Calculations on a surface Si atom (bonded to F and 2 Si, and to N of the adsorbate; 1.3 Å below the adsorbate-free surface's top heavy atom) beside intact adsorbed SiMe3(NMe2) on F-terminated Si(100)-(2×1) (one F per dimer atom) (coverage 0.85 × 10¹⁴ cm⁻²) with HSE06 ΔSCF on r2SCAN+rVV10 geometries (remark: its lab check passed, but had no case like this) yield a Si 2p3/2 binding energy (referenced to the vacuum level of the adsorbate-free surface, calibrated to one measured line) of 107.22 eV and a Si 2p3/2 core-level shift with respect to the substrate line of 1.50 eV.
With r2SCAN ΔSCF on r2SCAN+rVV10 geometries, we obtain for a surface Si atom (bonded to F and 2 O, and to C of the adsorbate; 1.2 Å below the adsorbate-free surface's top heavy atom) beside reacted AlMe2Cl (split into CH3AlCl (on O) and CH3 (on Si)) on amorphous SiO2 with 4.1 F per nm² (coverage 0.69 per nm²) (remark: its lab check passed, but had no case like this; one small patch, and a learned potential made the glass; the surface is metastable, as it has a lower form; other products may be lower) a Si 2p3/2 binding energy (referenced to the vacuum level of the adsorbate-free surface, calibrated to one measured line) of 109.03 eV, a Si 2p3/2 core-level shift with respect to the substrate line of -0.48 eV, a Si 2p3/2 initial-state shift vs. the substrate line of -0.54 eV and a core-hole screening contribution to the Si 2p3/2 BE shift relative to the substrate signal of 0.06 eV.
Calculations on a surface Si atom (bonded to H, 4 Ni and Si; 0.1 Å above the adsorbate-free surface's top heavy atom) beside reacted HI (split into I (on Si) and H (on Si)) on bare (010) surface of NiSi (space group Pnma, b < a and b < c) (coverage 0.89 × 10¹⁴ cm⁻²) with r2SCAN ΔSCF on r2SCAN+rVV10 geometries (remark: its lab check passed, but had no case like this; the thin slab distorts; the surface is metastable, as it has a lower form; other products may be lower) yield a Si 2p3/2 core-level binding energy relative to E_F (calibrated against one experimental peak) of 99.13 eV, a Si 2p3/2 core-level shift with respect to the substrate line of -0.43 eV, a Si 2p3/2 initial-state shift vs. the substrate line of -0.54 eV and a core-hole screening contribution to the Si 2p3/2 BE shift relative to the substrate signal of 0.11 eV.